DFT results

We ran r2SCAN on Zr2V3Si4 in P21/c and found that its mass density is 5.55 g/cm³, its energy relative to competing phases is -60 meV/atom, its cohesive energy of the solid is 5.73 eV/atom and its density of states at the Fermi energy is 0.47 per eV per atom.

When AsBePSn in #9 is calculated with r2SCAN+rVV10, the mass density is 4.66 g/cm³, the energy relative to competing phases is 2 meV/atom and the cohesive energy of the solid is 3.77 eV/atom.